Compound; Space group; Method; Computed lowest direct bandgap [eV]
BaSc₂Si₃O₁₀; P2₁/m; HSE06; 6.88